First-principles data

When mercury on the aluminum site in AlZr3C2 MAX phase (space group P6_3/mmc) (substituted fraction x = 1/6) is calculated with r²SCAN+D3(BJ)+SOC, the DOS within ~0.4 eV of E_F is 0.305 states/eV per atom.
We ran PBEsol on copper on the platinum site (12-fold site) in tetragonal calcium platinum bismuth phosphide CaPt7Bi2P2 (space group I4/mmm) (substituted fraction x = 1/14) and found that its DOS within ~0.4 eV of E_F is 0.351 states/eV per atom.